First-principles data

GGA-PBEsol run on orthorhombic Cu₄Pd₈Sc₃Y (No. 71) finished: density of states within about 0.4 eV of the Fermi level = 0.327 states/eV per atom
HSE run on orthorhombic IrCaP (No. 26) finished: density of states within about 0.4 eV of the Fermi level = 0.435 states/eV per atom
optB88-vdW run on monoclinic TaHfSe₃Te (No. 6) finished: density of states within about 0.4 eV of the Fermi level = 0.457 states/eV per atom
GGA-PBEsol run on trigonal Sn₅Ge₁₀Pb (No. 156), -2% isotropic strain within the (0001) plane finished: density of states within about 0.4 eV of the Fermi level = 0.152 states/eV per atom, mean in-plane stress, positive in tension = -2.541 GPa
GGA-PBEsol run on orthorhombic Fe₃Sr₂O₅ (No. 65), AFM, alternating (100) planes finished: density of states within about 0.4 eV of the Fermi level = 0.656 states/eV per atom, largest spin moment on one atom = 2.842 μB, energy relative to the ferromagnetic start = 30.95 meV per Fe atom
r²SCAN run on cubic ordered Ta₂.₇₅Nb₀.₂₅Cr (No. 221), -1% axial strain in the [111] direction finished: density of states within about 0.4 eV of the Fermi level = 1.185 states/eV per atom, energy relative to the unstrained cell = 0.365 meV/atom, uniaxial stress, positive in tension = -0.801 GPa
GGA-PBEsol run on tetragonal PtCo₄Ir₂GeSi₄ (No. 107) finished: density of states within about 0.4 eV of the Fermi level = 0.604 states/eV per atom, spin polarisation near the Fermi level = -15.21 %, largest spin moment on one atom = 0.564 μB
rev-vdW-DF2 run on triclinic ScICl (No. 1) (remark: doubtful: the average over energy may be far from the value at the Fermi level itself, and can even change the other way) finished: density of states within about 0.4 eV of the Fermi level = 0.703 states/eV per atom